Compound; Symmetry; Functional; Theoretical lowest direct bandgap [eV]
La3GeN3O2; Fmm2; AM05; 2.020